We ran r2SCAN+rVV10 on Ta5Ge2As [#140] and found that its enthalpy of formation is -0.41 eV/atom.
We ran DFT-r2SCAN on ThPd2O4 [#88] and found that its enthalpy of formation is -2.07 eV/atom.
When pyrite-type GeN2 [#205] is calculated with r2SCAN+rVV10, the enthalpy of formation is 0.09 eV/atom.
We ran r2SCAN+rVV10 on ZrZnCs2Se4 [#70] and found that its enthalpy of formation is -1.40 eV/atom.
We ran DFT-r2SCAN on ordered Ge0.25Si0.75O2 [#71] and found that its enthalpy of formation is -2.58 eV/atom.
When AlTiAu2 [#225] is calculated with DFT-r2SCAN, the enthalpy of formation is -0.46 eV/atom.
We ran r2SCAN+rVV10 on ordered CdTe0.25S0.75 [#121] and found that its enthalpy of formation is -0.70 eV/atom.
When NiCa4O6 [#167] is calculated with DFT-r2SCAN, the enthalpy of formation is -2.64 eV/atom.